{"formula": "alpha-CuInSe2(110) surface", "case": "6.1 Å thick", "xc": "HSE06 hybrid DFT", "calculated smallest direct gap [eV]": 1.961, "lab value": "bulk CuInSe2 (I-42d): band gap 1.01 eV"}
{"formula": "GeSi2", "sg": "C2/m", "case": "neutral Ge vacancy, 36-atom cell", "xc": "DFT-LDA", "calculated gap between filled and empty levels [eV]": 0.000}